DFT results

r2SCAN+U+rVV10 predicts that LiTlMnBr6 (P312) has an effective mass of conduction electrons within the a–b plane of 0.29 m₀ and an electron m* (∥ c) of 0.24 m₀. r2SCAN+rVV10 gives Rb6Cl5F (C2/m) an electron effective mass m_e* at 10° from the (001) normal of 0.45 m₀ and an effective mass of electrons in the plane perpendicular to that direction of 0.44 m₀. r2SCAN+U+rVV10 gives MnGaBrCl4 (C2/m) an electron effective mass m_e* at 5° from the (001) normal of 0.48 m₀, an electron m* (∥ b) of 0.56 m₀ and an effective mass m_n* for electrons 5° away from the a axis of 0.94 m₀. r2SCAN+rVV10 gives C28H30MnN6O8S2 (P-1) a m_e* along a of 2.3 m₀.